Task: estimate the r2SCAN result for silicon incorporated on the aluminum sublattice (Si$_\text{Al}$) in cubic Al$_{12}$W (Im$\bar{3}$) (sublattice concentration 1/24).
Answer: unit cell dimension a 7.525 angstrom, avg. dopant–NN distance (11 neighbors) 2.793 angstrom and relative change in mean atomic volume -0.570 %

Task: estimate the r2SCAN result for ZrNbCN (P4mm).
Answer: unit cell dimension a 3.215 angstrom and c-axis lattice parameter 18.20 angstrom

Task: estimate the r2SCAN result for In substituting for Pb in PbSe2 (I4/mcm) (1 in 8).
Answer: unit cell dimension a 6.465 angstrom, c-axis lattice parameter 7.761 angstrom, avg. dopant–NN distance (8 neighbors) 3.163 angstrom and relative change in mean atomic volume -0.910 %

Q: What does HSE06 give for orthorhombic Zn$_3$MgS$_2$Se$_2$ (Pmm2)?
A: The unit cell dimension a is 3.968 angstrom, the lattice parameter b is 3.980 angstrom, the c-axis lattice parameter is 11.26 angstrom, the ρ$_{calc}$ is 4.132 g cm⁻³, the average nearest-neighbor distance is 2.415 angstrom and the mean bond length at the Mg site for 4-fold coordination is 2.495 angstrom.